Computed values

## AgTi2NbS6 (space group R-3), (11-20) surface
r2SCAN+rVV10 results
vacuum work function: 5.42 eV

## (110) PtBaP surface (space group P213)
r2SCAN+rVV10 results
vacuum work function: 1.98 eV

## (001) CuBaN surface (space group I4/mmm)
r2SCAN+rVV10 results
vacuum work function: 2.64 eV

## (111) L12 PbPt3 surface
r2SCAN+rVV10 results
vacuum work function: 4.85 eV

## Ce2BiN2 (space group I4/mmm), (001) surface
r2SCAN+rVV10 results
vacuum work function: 5.04 eV

## (001) MoNb3La surface (space group P4/nmm)
GGA-PBE results
vacuum work function: 2.69 eV

## (01-18) Nb2Lu2CN3 surface (space group R-3m)
GGA-PBE results
vacuum work function: 2.66 eV

## (103) AuHf2 surface (space group I4/mmm)
r2SCAN+rVV10 results
vacuum work function: 4.22 eV

## Pa3In (space group I4/mmm), (110) surface
r2SCAN+rVV10 results
vacuum work function: 3.78 eV

## (110) lanthanum monotelluride surface (space group Pm-3m)
GGA-PBE results
vacuum work function: 2.71 eV

## (001) Bi2Pt5MgCs surface (space group P4/mmm)
r2SCAN+rVV10 results
vacuum work function: 1.77 eV

## Li2Pt (space group P6/mmm), (10-10) surface
GGA-PBE results
vacuum work function: 2.76 eV

## (130) NiBaSi2 surface (space group Cmcm), no spin
r2SCAN meta-GGA results
vacuum work function: 3.26 eV

## Ba5Ge3H (space group I4/mcm), (112) surface
r2SCAN+rVV10 results
vacuum work function: 2.03 eV

## SrCaPt (space group F-43m), (110) surface
r2SCAN+rVV10 results
vacuum work function: 2.76 eV

## (110) B2 thorium monotelluride surface
r2SCAN+rVV10 results
vacuum work function: 2.62 eV

## Ba2Pt (space group P-3m1), (0001) surface
GGA-PBE results
vacuum work function: 2.40 eV

## (131) CoLaSi2 surface (space group Cmcm)
r2SCAN meta-GGA results
vacuum work function: 3.46 eV

## ZrIr (space group Pm-3m), (110) surface
GGA-PBE results
vacuum work function: 3.81 eV

## Ba2Si (space group Pnma), (001) surface
GGA-PBE results
vacuum work function: 2.06 eV

## LiPtGa2 (space group Fm-3m), (110) surface
GGA-PBE results
vacuum work function: 4.11 eV

## (211) CsCl-type CuPd surface
GGA-PBE results
vacuum work function: 4.81 eV

## (001) ZrYSb surface (space group P4/nmm)
GGA-PBE results
vacuum work function: 2.39 eV

## (010) CrB-type CoTh surface, no spin
GGA-PBE results
vacuum work function: 2.74 eV